PtRh2Ca8 (#8) by DFT (r2SCAN) → bandgap calculated with spin–orbit coupling (SOC) 0.00 eV
Ta3AsSe3 (#176) by hybrid DFT (HSE06) → bandgap calculated with spin–orbit coupling (SOC) 0.00 eV
Ga4PtIr3Ca2 (#115) by DFT (r2SCAN) → bandgap calculated with spin–orbit coupling (SOC) 0.00 eV
CuPdSrSbAs (#129) by DFT (r2SCAN) → bandgap calculated with spin–orbit coupling (SOC) 0.00 eV
BiPtBa2N (#123) by hybrid DFT (HSE06) → bandgap calculated with spin–orbit coupling (SOC) 0.00 eV
Yb2CaLi4As2P2 (#71) by DFT (r2SCAN) → bandgap calculated with spin–orbit coupling (SOC) 0.00 eV
Sn7Ag4Sr3 (#12) by DFT (r2SCAN) → bandgap calculated with spin–orbit coupling (SOC) 0.00 eV
GaIrRhNb (#119) by DFT (r2SCAN) → bandgap calculated with spin–orbit coupling (SOC) 0.00 eV
Ta2NiCaN4 (#63) by hybrid DFT (HSE06) → bandgap calculated with spin–orbit coupling (SOC) 0.00 eV
SnLaCa2 (#123) by DFT (r2SCAN) → bandgap calculated with spin–orbit coupling (SOC) 0.00 eV
AuAsTe2 (#123) by hybrid DFT (HSE06) → bandgap calculated with spin–orbit coupling (SOC) 0.00 eV
RhPd2Te6 (#12) by r2SCAN+rVV10 → bandgap calculated with spin–orbit coupling (SOC) 0.00 eV